First-principles data

Crystal & Space group & System & Theory & Remark & Surface energy per unit area [J/m2] \\
\hline
Ba3Sr2Ca & Cmmm & (100) surface, 9.9 Å film & hybrid DFT (HSE06) & doubtful: it includes the strain energy of another functional's geometry & 0.33 \\